r2SCAN+rVV10 run on trigonal Zn2SrSb2 in No. 164 finished: volumetric mass density = 5.73 g/cc, energy relative to competing phases = -34 meV/atom, cohesive energy = 2.77 eV per atom, total density of states (TDOS) at E_F = 0.01 per eV per atom
HSE06 run on rhombohedral CaCN2 in No. 166 finished: calculated band-gap energy = 4.87 eV
r²SCAN run on tetragonal CuPd4Fe3 in No. 123 finished: average volume per atom = 13.6 Å³/atom
PBEsol run on Co3Pd4 in C2/m finished: maximum on-site magnetic moment = 2.00 μ_B, magnetization = 0.90 T, magnitude of the spin polarisation P at the Fermi energy = 74 %, FM stabilisation energy against the most favourable competing order = 124 meV per magnetic atom
r²SCAN run on antiperovskite InY3C finished: average volume per atom = 23.8 Å³/atom
r²SCAN run on orthorhombic ZnBaOTe in No. 63 finished: net magnetic moment μ = 0.00 Bohr magnetons per atom
r²SCAN run on orthorhombic AuRb3Ge4 in No. 59 finished: BTE-calculated LTC along the a axis at 300 K using r2SCAN = 0.44 W/m-K, lattice thermal conductivity along the b axis at 300 K (BTE, r2SCAN) = 0.36 W/m-K, c-axis phonon thermal conductivity κ_ph at T = 300 K (Boltzmann transport equation, r²SCAN meta-GGA) = 0.85 W/m-K, thermal-conductivity-weighted median phonon mean free path at 300 K from r2SCAN BTE calculations = 14.9 nm, isotopically pure average lattice thermal conductivity at 300 K (r2SCAN, BTE) = 0.55 W/m-K, relative weight of four-phonon processes in the scattering of heat-conducting phonons at 300 K (r2SCAN Boltzmann transport) = 15.0 %
r2SCANh run on tetragonal InMg2CuSe4 in No. 121 finished: electronic dielectric constant = 5.75, frequency of the lowest Γ-point optical mode = 67 cm^-1, wavenumber of the highest vibrational mode at the Brillouin zone center with TO–LO splitting = 334 cm^-1
r2SCAN+rVV10 run on CrAsS3 in P-1 finished: thermal-conductivity-weighted median phonon mean free path at 300 K from r2SCAN BTE calculations = 37.6 nm, relative weight of four-phonon processes in the scattering of heat-conducting phonons at 300 K (r2SCAN Boltzmann transport) = 4.2 %
r2SCAN+U+rVV10 run on trigonal CrHoTeO6 in No. 163 finished: volumetric mass density = 6.75 g/cc, energy relative to competing phases = -4 meV/atom
r2SCAN's bands fitted to HSE06's (with spin-orbit coupling) run on monoclinic Cd3Te2Se in No. 9 finished: HSE06 band gap of the underlying bands, including spin–orbit coupling = 1.23 eV
r²SCAN run on rhombohedral AgAsO3(2-1-13) surface in No. 148 finished: surface energy γ = 0.55 J/m^2
DD-r2SCANH with spin-orbit coupling run on scheelite-type ReAgO4 finished: offset of the lowest direct gap above the band gap computed with DD-r²SCANH = 0.15 eV
r²SCAN run on tetragonal Mo4Ta3Ti2 in No. 139 finished: average volume per atom = 16.4 Å³/atom
r²SCAN run on tetragonal NbZrSi in No. 139, spin-orbit: if heavy finished: ω_log (r2SCAN, with any SOC correction) = 21.4 meV, r2SCAN λ⟨ω²⟩ with spin-orbit correction where applied = 221 meV²
r²SCAN run on Na3GaF6 in P21/c, (011) surface finished: ionization potential = 7.54 eV